Formula	Space group	Case	Theory	Remark	Surface formation energy [J m-2]
IrPd8	I4/mmm, tetragonal	(001) face, 7.7 Å thick film	vdW-DF2	doubtful: it includes the strain energy of another functional's geometry	1.13
SrZnSn2	P21/m	(010) surface, 9.0 Å film	DFT-HSE06	doubtful: it includes the strain energy of another functional's geometry	0.56
Ti2N	P-31m	(10-11) surface, 12.9 Å film	DFT-HSE06	doubtful: it includes the strain energy of another functional's geometry	2.36
α-FeSi2	-	(001) face, 5.1 Å thick film	DFT-r2SCAN	-	2.30
MoPd2	R-3m	(0001) surface, 6.7 Å film	LDA (VWN)	doubtful: it includes the strain energy of another functional's geometry	1.50
Ti6Ga2C	Fm-3m, cubic	(111) face, 4.7 Å thick film	DFT-r2SCAN	doubtful: it includes the strain energy of another functional's geometry	1.82
Ti5Co4Al	P4/mmm, tetragonal	(101) face, 5.7 Å thick film	EAM (force field)	-	1.67
Ca5LaN4	C2/m, monoclinic	(100) face, 7.6 Å thick film	MACE-MPA-0 (machine-learned potential)	-	0.47
ThPt2	I4/mmm	(001) surface, 14.3 Å film	PET-MAD-S 1.6 (machine-learned potential)	-	1.16
FeCo4Ni8	C2/m, monoclinic	(001) face, 10.1 Å thick film	DFT (LDA)	doubtful: it includes the strain energy of another functional's geometry	3.68
MgZrPdCu	F-43m, cubic	(110) face, 13.6 Å thick film	DFT (LDA)	doubtful: it includes the strain energy of another functional's geometry	1.58
Ga4P3Sb	Cm	(010) surface, 5.9 Å film	SevenNet-l3i5 (machine-learned potential)	-	0.61
V2Pd3	I4/mmm, tetragonal	(110) face, 3.8 Å thick film	MEAM (force field)	-	2.23
InCrO3	Pnma	(001) surface, 5.2 Å film	r2SCAN+rVV10	not the ground state	1.92
hexagonal Na3P	-	(10-10) face, 12.8 Å thick film	DFT-PBEsol	-	0.81
BiIn3S6	P2_1/m, monoclinic	(010) face, 5.8 Å thick film	PET-OMat-S+D3(BJ) (machine-learned potential)	-	0.80